* hexagonal NpIrSn in P$\bar{6}$2m, bismuth atom occupying a tin lattice site, 1 in 9: DFT-PBEsol lattice constant a 7.335 Å, lattice constant c 3.972 Å, mean distance from the doped site to its 4 nearest neighbours 2.817 Å, change in volume per atom 0.793 %
* cubic MnCu$_{2}$Ga in Fm$\bar{3}$m, cobalt atom occupying a manganese lattice site, 1 in 8: DFT-PBEsol lattice constant a 5.831 Å, mean distance from the doped site to its 8 nearest neighbours 2.505 Å, change in volume per atom -0.615 %
* GaSH in P1, Cd substituting for Ga (site 2 of 2), 1 in 8: r²SCAN+D3(BJ) lattice constant a 3.647 Å, lattice constant b 3.647 Å, lattice constant c 10.00 Å, mean distance from the doped site to its 4 nearest neighbours 2.518 Å, change in volume per atom 2.317 %
* Ru2CoNi2Al3 in R3m: DFT-r2SCAN lattice constant a 4.123 Å, lattice constant c 20.21 Å
* orthorhombic RuNi$_{3}$Al$_{4}$ in Cmmm, gold atom occupying a ruthenium lattice site, 1 in 4: DFT-r2SCAN lattice constant a 5.779 Å, lattice constant b 8.285 Å, lattice constant c 4.124 Å, mean distance from the doped site to its 14 nearest neighbours 2.726 Å, change in volume per atom 1.340 %
* orthorhombic perovskite LaGaO$_{3}$, calcium atom occupying a lanthanum lattice site, 1 in 8: DFT-r2SCAN lattice constant a 5.477 Å, lattice constant b 7.768 Å, lattice constant c 5.522 Å, mean distance from the doped site to its 8 nearest neighbours 2.592 Å, change in volume per atom -0.651 %
* rhombohedral Sc$_{3}$GaO$_{6}$ in R$\bar{3}$, cadmium atom occupying a scandium lattice site, 1 in 12: DFT-r2SCAN lattice constant a 8.803 Å, lattice constant c 10.27 Å, mean distance from the doped site to its 6 nearest neighbours 2.244 Å, change in volume per atom 1.079 %
* monoclinic Al$_{2}$V$_{2}$O$_{7}$ in C2/c: DFT-PBEsol lattice constant a 6.376 Å, lattice constant b 8.053 Å, lattice constant c 10.07 Å
* β-MoB$_{2}$ in R$\bar{3}$m, sulfur atom occupying a boron lattice site (site 2 of 2), 1 in 16: DFT-r2SCAN lattice constant a 3.048 Å, lattice constant c 21.11 Å, mean distance from the doped site to its 3 nearest neighbours 1.893 Å, change in volume per atom 3.489 %
* hexagonal LaAl$_{3}$Ge$_{2}$ in P6$_{3}$/mmc: DFT-r2SCAN lattice constant a 4.562 Å, lattice constant c 13.34 Å
* trigonal RhPt$_{4}$Cu$_{7}$ in P$\bar{3}$m1, gold atom occupying a copper lattice site (site 4 of 4), 14.3% Au: DFT-r2SCAN lattice constant a 2.718 Å, lattice constant c 25.68 Å, mean distance from the doped site to its 12 nearest neighbours 2.809 Å, change in volume per atom 3.710 %
* TiMoSe$_{4}$, sheet: DFT-r2SCAN lattice constant a 3.377 Å, lattice constant b 5.945 Å, height between the outermost atoms 3.283 Å